Calculated properties

| formula | symmetry | system | method | average volume per atom [Å3/atom] |
|---|---|---|---|---|
| SnPb2S3 | Immm | biaxial ε∥ = +1%, (010) plane | r2SCAN | 26.4 |
| Cd2Ge2AsP3 | C2 | uniaxially strained by +2% along [100] | r2SCAN | 23.3 |
| AlV3 | P4/mmm | - | PBEsol | 13.5 |
| Mo3Ta5 | Pmm2 | - | PBEsol | 16.7 |